Computed values

r2SCAN shifted to the HSE06 gap run on K3Zn2F7 (No. 139) finished: refractive index at long wavelengths = 1.45, electronic permittivity = 2.10, refractive index at 589 nm = 1.46, birefringence at long wavelengths = 0.000, birefringence at 589 nm = 0.000, Abbe number = 98
r2SCAN+rVV10 shifted to the HSE06 gap run on Nb3TeBr4Cl3 (No. 156) finished: refractive index at long wavelengths = 2.59, electronic permittivity = 6.71, refractive index at 589 nm = 2.51, birefringence at long wavelengths = 0.314, birefringence at 589 nm = 0.280, onset of direct absorption at 1 per μm = 1.59 eV
r2SCAN shifted to the HSE06 gap+SOC run on Bi4Cu4S9 (No. 62) finished: refractive index at long wavelengths = 3.68, electronic permittivity = 13.6, refractive index at 589 nm = 4.31, birefringence at long wavelengths = 0.300, birefringence at 589 nm = 0.302, onset of direct absorption at 1 per μm = 1.19 eV
r2SCAN+rVV10 shifted to the HSE06 gap run on Cd2At3Br (No. 25) finished: refractive index at long wavelengths = 2.21, electronic permittivity = 4.90, refractive index at 589 nm = 2.42, birefringence at long wavelengths = 0.082, birefringence at 589 nm = 0.100, onset of direct absorption at 1 per μm = 2.16 eV
r2SCAN shifted to the HSE06 gap run on LiTaOsGe (F-43m) finished: refractive index at long wavelengths = 4.24, electronic permittivity = 18.0, refractive index at 589 nm = 5.68, onset of direct absorption at 1 per μm = 2.22 eV, calculated onset above band gap = 1.02 eV, onset of direct absorption at 10 per μm = 2.24 eV
r2SCAN shifted to the HSE06 gap run on Rb2Li14Pb3O14 (No. 71) finished: refractive index at long wavelengths = 1.85, electronic permittivity = 3.43, refractive index at 589 nm = 1.90, birefringence at long wavelengths = 0.035, birefringence at 589 nm = 0.041, Abbe number = 21
r2SCAN+U shifted to the HSE06 gap run on SrNi2F8 (No. 5) finished: refractive index at long wavelengths = 1.69, electronic permittivity = 2.86, refractive index at 589 nm = 1.76, birefringence at long wavelengths = 0.148, birefringence at 589 nm = 0.154, Abbe number = 11
r2SCAN shifted to the HSE06 gap run on K2SrNp2O7 (No. 139) finished: refractive index at long wavelengths = 1.93, electronic permittivity = 3.73, refractive index at 589 nm = 1.99, birefringence at long wavelengths = 0.013, birefringence at 589 nm = 0.021, onset of direct absorption at 1 per μm = 3.09 eV
r2SCAN+rVV10 shifted to the HSE06 gap run on C7H9ClN4O4S (No. 2) finished: refractive index at long wavelengths = 1.91, electronic permittivity = 3.65, refractive index at 589 nm = 2.06, birefringence at long wavelengths = 0.680, birefringence at 589 nm = 0.971, onset of direct absorption at 1 per μm = 2.85 eV
r2SCAN+rVV10 shifted to the HSE06 gap run on C14H10Au2CuN6 (No. 14) finished: refractive index at long wavelengths = 1.76, electronic permittivity = 3.10, refractive index at 589 nm = 1.79, birefringence at long wavelengths = 0.096, birefringence at 589 nm = 0.105, Abbe number = 34
r2SCAN+rVV10 shifted to the HSE06 gap run on K2Li2ThSe4 (No. 12) finished: refractive index at long wavelengths = 2.21, electronic permittivity = 4.87, refractive index at 589 nm = 2.34, birefringence at long wavelengths = 0.086, birefringence at 589 nm = 0.107, Abbe number = 12
r2SCAN+rVV10 shifted to the HSE06 gap run on C13H14BClN4O4 (No. 2) finished: refractive index at long wavelengths = 1.74, electronic permittivity = 3.03, refractive index at 589 nm = 1.78, birefringence at long wavelengths = 0.414, birefringence at 589 nm = 0.470, Abbe number = 23
r2SCAN+rVV10 shifted to the HSE06 gap run on C17H11NO4 (P-1) finished: refractive index at long wavelengths = 1.84, electronic permittivity = 3.37, refractive index at 589 nm = 1.89, birefringence at long wavelengths = 0.320, birefringence at 589 nm = 0.357, Abbe number = 20
r2SCAN+rVV10 shifted to the HSE06 gap run on KCaBeBr5 (No. 15) finished: refractive index at long wavelengths = 1.73, electronic permittivity = 3.00, refractive index at 589 nm = 1.76, birefringence at long wavelengths = 0.013, birefringence at 589 nm = 0.014, Abbe number = 37
r2SCAN shifted to the HSE06 gap run on Sr2SnIrO6 (No. 14) finished: refractive index at long wavelengths = 2.54, electronic permittivity = 6.47, refractive index at 589 nm = 1.87, birefringence at long wavelengths = 0.262, birefringence at 589 nm = 2.324, onset of direct absorption at 1 per μm = 1.66 eV
r2SCAN shifted to the HSE06 gap run on RbNp(AsO4)2 (No. 148) finished: refractive index at long wavelengths = 1.75, electronic permittivity = 3.07, refractive index at 589 nm = 1.79, birefringence at long wavelengths = 0.047, birefringence at 589 nm = 0.049, Abbe number = 28
r2SCAN shifted to the HSE06 gap run on KLiPuS3 (No. 63) finished: refractive index at long wavelengths = 2.36, electronic permittivity = 5.57, refractive index at 589 nm = 3.06, birefringence at long wavelengths = 0.446, birefringence at 589 nm = 1.237, onset of direct absorption at 1 per μm = 2.15 eV
r2SCAN+rVV10 shifted to the HSE06 gap run on C26H34N2O4 (No. 1) finished: refractive index at long wavelengths = 1.67, electronic permittivity = 2.79, refractive index at 589 nm = 1.70, birefringence at long wavelengths = 0.172, birefringence at 589 nm = 0.193, Abbe number = 35
r2SCAN shifted to the HSE06 gap run on Y2ScN3 (No. 71) finished: refractive index at long wavelengths = 2.91, electronic permittivity = 8.48, refractive index at 589 nm = 3.17, birefringence at long wavelengths = 0.028, birefringence at 589 nm = 0.098, onset of direct absorption at 1 per μm = 1.56 eV
r2SCAN+rVV10 shifted to the HSE06 gap run on Tl4Sc3NpSe8 (No. 166) finished: refractive index at long wavelengths = 3.01, electronic permittivity = 9.04, refractive index at 589 nm = 2.97, birefringence at long wavelengths = 0.032, birefringence at 589 nm = 0.679, onset of direct absorption at 1 per μm = 1.22 eV
r2SCAN+U+rVV10 shifted to the HSE06 gap run on Ni(NH2SO3)2·4H2O (No. 2) finished: refractive index at long wavelengths = 1.57, electronic permittivity = 2.47, refractive index at 589 nm = 1.58, birefringence at long wavelengths = 0.045, birefringence at 589 nm = 0.045, Abbe number = 74
r2SCAN+U shifted to the HSE06 gap run on BaCo2(PO4)2 (No. 148) finished: refractive index at long wavelengths = 1.75, electronic permittivity = 3.05, refractive index at 589 nm = 1.77, birefringence at long wavelengths = 0.010, birefringence at 589 nm = 0.010, Abbe number = 53
r2SCAN+rVV10 shifted to the HSE06 gap run on K2CeScTe4 (P2/m) finished: refractive index at long wavelengths = 2.42, electronic permittivity = 5.87, refractive index at 589 nm = 2.64, birefringence at long wavelengths = 0.186, birefringence at 589 nm = 0.293, onset of direct absorption at 1 per μm = 2.93 eV
r2SCAN shifted to the HSE06 gap run on K5MnH8 (Cmmm) finished: refractive index at long wavelengths = 1.55, electronic permittivity = 2.39, refractive index at 589 nm = 1.58, birefringence at long wavelengths = 0.015, birefringence at 589 nm = 0.017, onset of direct absorption at 1 per μm = 4.62 eV